Computed values

When chalcopyrite CuBSe2 in I-42d is calculated with HSE06+D3, the net magnetization is 0.00 Bohr magnetons per atom.
We ran RPA, on RPBE's structures on a (110) slab of RuAuBe2 in Fm-3m and found that its RPA adsorption energy of CO is -1.94 eV.
We ran r2SCAN+rVV10 on the (010) surface of Sc2SnTe in Cmcm and found that its γ_surf is 0.45 J/m².
We ran DFT-LDA on the (10-11) surface of AlB2-type NbB2 in P6/mmm and found that its γ_surf is 2.28 J/m².
We ran r2SCAN meta-GGA on MnCuAl2 in P4/mmm and found that its E_f is -0.28 eV/atom.
When NaNi2O4 in P2/m is calculated with r2SCAN meta-GGA, the density is 4.47 g/cm3, the E_compound − E_competing phases is 16 meV/atom and the atomization energy per atom is 4.36 eV/atom.
We ran r2SCAN meta-GGA on Ba24CrHf5O36 in P-1 and found that its volume per atom is 18.1 Å3/atom.
We ran r2SCAN+rVV10 on Li2MgSiO4 (lithium magnesium orthosilicate) in Pc and found that its E_f is -2.86 eV/atom.
We ran the study of adsorption in the RPA (on RPBE's orbitals and r2SCAN+rVV10's structures) on a (110) slab of CsAuSiS3 in C2/m (sites: 1) and found that its RPA adsorption energy of CO is -0.15 eV.
When La4Ge7 in C2221 is calculated with r2SCAN meta-GGA, the ΔE_H* (r2SCAN) is -0.323 eV, the CO adsorption energy (r2SCAN) is -0.95 eV and the E_ads(H) − E_ads(CO) (r²SCAN) is 0.62 eV.
We ran r2SCAN, quasi-harmonic to first order on YNi4Ge2 in P42/mnm and found that its r²SCAN orientation-averaged coefficient of linear thermal expansion at room temperature is 11.7 10⁻⁶/K, its r2SCAN average linear TEC in the range 300–1000 K is 12.4 10⁻⁶/K, its mode-averaged Grüneisen parameter at room temperature calculated with the r²SCAN functional is 1.87 and its thermal pressure coefficient αK_T at room temperature calculated with r²SCAN is 5.32 MPa/K.
We ran r2SCAN meta-GGA on CaB2C6 in Cccm (spin polarization neglected) and found that its volume per atom is 11.5 Å3/atom.
We ran r2SCAN+U on NbWO5 in C2/c and found that its volume per atom is 12.2 Å3/atom.
When monoclinic aluminium niobate (element: H) is calculated with HSE06 hybrid DFT, the average binding energy per H atom in the voids is -0.21 eV, the ΔV/V0 on H insertion is 0.8 % and the theoretical band gap after filling with hydrogen is 5.13 eV.
When W5Mo4 in I4/mmm is calculated with r2SCAN meta-GGA, the net magnetization is 0.00 Bohr magnetons per atom.
When TiNbTc2 in Fm-3m is calculated with r2SCAN+rVV10, the theoretical VBM–CBM gap is 0.00 eV.
We ran r2SCAN meta-GGA on RbAg3Sb2 in C2/m and found that its net magnetization is 0.00 Bohr magnetons per atom.
We ran r2SCAN meta-GGA on Ba2ThS4 in I-42d and found that its density is 5.63 g/cm3, its E_compound − E_competing phases is 81 meV/atom and its atomization energy per atom is 5.45 eV/atom.
When La3Zn3Ga2 in Cmcm is calculated with r2SCAN+rVV10, the net magnetization is 0.00 Bohr magnetons per atom.
We ran r2SCAN meta-GGA on tetragonal TlInTe2 in I4/mcm and found that its E_f is -0.49 eV/atom.
We ran r2SCAN meta-GGA on a (10-11) slab of ordered Hf0.25Zr0.75 in P63/mmc and found that its γ_surf is 1.91 J/m².
We ran r2SCAN meta-GGA on a (041) slab of Ca3Pt2Bi3 in Cmcm and found that its γ_surf is 0.56 J/m².
When La3GaO6 in Cmc21 is calculated with r2SCAN meta-GGA, the density is 6.12 g/cm3, the E_compound − E_competing phases is -6 meV/atom and the atomization energy per atom is 6.51 eV/atom.
We ran DFT-LDA on Ta4Nb2C5 in C2/m and found that its density is 12.58 g/cm3, its E_compound − E_competing phases is 4 meV/atom and its density of states at the Fermi energy is 0.33 per eV per atom.